Calculated properties

1. Al2B4SbPAs4 (Cm): HSE12s hole mass (harmonic mean over directions) 0.253 m_e, shear modulus (Hill average) 84.38 GPa, Young's modulus (Hill average) 202.1 GPa, highest zone-centre vibration of the computed cell 678.8 cm⁻¹, energy of mixing from AlB2PAs2 and AlB2SbAs2 in the Imm2 structure 17.60 meV/atom, Poisson's ratio (Hill average) 0.197
2. AgAuAl$_{2}$O$_{4}$ (#187), (11-20)-oriented surface, 7.2 Å thick: vdW-DF-C09 computed band gap 0.57 eV
3. V$_{2}$Ir$_{3}$Al (#123), (110)-oriented surface, 7.9 Å thick: HSE work function 4.88 eV
4. TaV3Te8 (R-3m), sheet, 2 layers: rev-vdW-DF2 density of states within about 0.2 eV of the Fermi level 0.397 states/eV per atom, spin polarisation near the Fermi level -7.68 %, largest spin moment on one atom 1.278 μB
5. HfCrFeAl (#216): PBEsol+DMFT largest lasting moment of a d shell in the paramagnet 2.836 μB, largest instantaneous moment of a d shell 3.194 μB
6. Ta$_{3}$Mo$_{8}$ (#12), (100)-oriented surface, 11.3 Å thick: PET-MAD-S 1.6 (machine-learned potential) surface energy 3.49 J/m2
7. Sc$_{3}$Pt$_{2}$Zn$_{9}$ (#12), neutral missing Sc atom (v$_{Sc}$) (next to 4 Pt and 12 Zn), 28-atom supercell, referenced to the pure elements: r²SCAN formation energy 2.52 eV
8. NbW$_{3}$Se$_{6}$Te$_{2}$ (#6), neutral Te-on-Se antisite defect (Te$_{Se}$) (site 3 of 6), calculated in a cell of 24 atoms: rVV10 density of states within about 0.4 eV of the Fermi level 0.363 states/eV per atom
9. Pt$_{3}$In$_{2}$ (#194), Tl-on-In substitution (Tl$_{In}$) (site 2 of 3), 1 out of 16: GGA-PBEsol (remark: doubtful) density of states within about 0.4 eV of the Fermi level 0.215 states/eV per atom
10. Zr$_{8}$PdPt$_{7}$Sn$_{2}$Ge$_{2}$Si$_{4}$ (#8): PET-MAD-S 1.6 (machine-learned potential) volume 19.8 Å³/atom
11. Y$_{2}$CSe (#194), Sb-on-Se substitution (Sb$_{Se}$), 1 out of 8: r²SCAN substitution energy 3.33 eV
12. GaAl$_{2}$BN$_{4}$ (#82): r2SCAN+D3(BJ)-ATM hole mass (harmonic mean over directions) 0.633 m_e
13. In6GaAs7 (Cm): HSE03 computed gap between filled and empty levels 0.175 eV
14. Ca2MnWO6 (P21/c), neutral O vacancy (next to 1 Ca, 1 Mn and 1 W), 40-atom cell, from the pure elements: GGA-PBEsol (remark: not the ground state) formation energy 5.48 eV
15. HfNbN$_{2}$ (#187), C-on-N substitution (C$_{N}$) (next to 3 Hf and 3 Nb), 1 out of 24: r²SCAN lattice constant a 3.059 Å, lattice constant c 16.50 Å, mean distance from the doped site to its 6 nearest neighbours 2.229 Å, change in volume per atom 0.223 %
16. K$_{2}$PdF$_{4}$ (#123): r²SCAN (remark: doubtful) computed widest gap near the Fermi level 2.103 eV
17. HfRh$_{4}$Zn$_{2}$Si (#123), Al-on-Si substitution (Al$_{Si}$), 1 out of 4: r2SCAN+SOC density of states within about 0.4 eV of the Fermi level 0.220 states/eV per atom
18. Hg2Zn3S4Se (Cm), P substituting for S (site 3 of 4), 1 in 20: PET-MAD-S 1.6 (machine-learned potential) substitution energy 1.56 eV
19. SrCa2Zn9 (R-3m): DFT-LDA density of states within about 0.4 eV of the Fermi level 0.388 states/eV per atom
20. Rb$_{2}$LiVBr$_{6}$ (#164): PBEsol+DMFT largest lasting moment of a d shell in the paramagnet 2.071 μB, largest instantaneous moment of a d shell 2.307 μB
21. ZrTa$_{2}$WC$_{4}$ (#160), (11-20)-oriented surface, 6.3 Å thick: HSE (remark: doubtful: it includes the strain energy of another functional's geometry) surface energy 3.28 J/m2
22. ordered In$_{0.75}$Ga$_{0.25}$As (#25), Pb-on-In substitution (Pb$_{In}$) (site 2 of 2), 1 out of 12: HSE substitution energy 1.55 eV
23. ordered Hg$_{0.5}$Zn$_{0.5}$Se (#156), Ga-on-Zn substitution (Ga$_{Zn}$) (site 4 of 4), 1 out of 12: HSE computed gap between filled and empty levels 0.000 eV
24. AuCuIn (#107), Zn-on-Cu substitution (Zn$_{Cu}$), 1 out of 9: vdW-DF-cx (remark: doubtful: it includes the strain energy of another functional's geometry) substitution energy -0.12 eV